First-principles data

Calculations on AlV3H (space group P4_2/mnm) with r²SCAN yield a K_0 of 174 GPa.
Calculations on SnBaTl2Te4 (space group P-42_1c) with r2SCAN+rVV10 yield a K_0 of 24 GPa.